MACE-MPA-0 (machine-learned potential) predicts that Al$_{2}$O$_{2}$Se (No. 139) has an elastic constant C11 of 210.7 GPa, an elastic constant C12 of 106.0 GPa, an elastic constant C13 of 25.73 GPa, an elastic constant C33 of 187.3 GPa and an elastic constant C44 of -24.79 GPa.